Simulation summary

crystal  space group  method  result
hexagonal Y3Mg3RhPdCu  P-6, no. 174  r2SCAN meta-GGA  Mg–Cu nearest-neighbor distance 2.68 angstrom; Mg–Pd nearest-neighbor distance 2.88 angstrom; Mg–Rh nearest-neighbor distance 2.89 angstrom; Y–Rh nearest-neighbor distance 2.94 angstrom
hexagonal Ca2RhGa3  P6_3/mmc, no. 194  r2SCAN meta-GGA  interband imaginary permittivity ε″ at 3 eV 10; interband imaginary permittivity ε″ at 5 eV 5.8